Computed values

Q: What does rMS-RPBEl give for a neutral Pd vacancy (14-fold site) in Y2Pd6B (space group P4/mmm) (36-atom cell, from the pure elements) (remark: doubtful: it includes the strain energy of another functional's geometry)?
A: The ΔE$_f$ is 1.13 eV.

Q: What does PET-OMAD-S (machine-learned potential) give for the Ta$_{\mathrm{Ge}}^{0}$ defect (site 1 of 2) in TaTi$_3$Si$_2$Ge$_2$ (space group Pmm2) (32-atom host supercell, chemical potentials taken from the elemental phases)?
A: The ΔE$_f$ is 0.71 eV.

Task: estimate the PET-OMAD-S (machine-learned potential) result for the Ag$_{\mathrm{Pt}}^{0}$ defect in PtPdAgGa (space group P4mm) (32-atom host supercell, chemical potentials taken from the elemental phases).
Answer: ΔE$_f$ 0.84 eV

Q: What does optB88-vdW give for a neutral Cu vacancy in CaCuSb (space group P63/mmc) (24-atom cell, from the pure elements)?
A: The ΔE$_f$ is -0.07 eV.

Task: estimate the r²SCAN result for a neutral B interstitial in La8SnSb3Te4 (space group R-3m) (32-atom cell, from the pure elements).
Answer: ΔE$_f$ 2.22 eV

Task: estimate the LDA result for the Va$_{\mathrm{F}}^{0}$ defect (next to 1 Mg and 1 Mn) in MgMn$_2$P$_2$O$_8$F$_2$ (space group P1) (30-atom host supercell, chemical potentials taken from the elemental phases) (remark: doubtful: it includes the strain energy of another functional's geometry).
Answer: ΔE$_f$ 4.85 eV

Q: What does vdW-DF2 give for the Va$_{\mathrm{Al}}^{0}$ defect (site 1 of 2) in Pt$_2$NiCuAl$_2$ (space group R3m) (24-atom host supercell, chemical potentials taken from the elemental phases) (remark: doubtful: it includes the strain energy of another functional's geometry)?
A: The ΔE$_f$ is 1.52 eV.

Q: What does r²SCAN give for the Se$_{\mathrm{Pb}}^{0}$ defect in MgPb$_2$S$_2$Se (space group P-3m1) (24-atom host supercell, chemical potentials taken from the elemental phases)?
A: The ΔE$_f$ is 2.39 eV.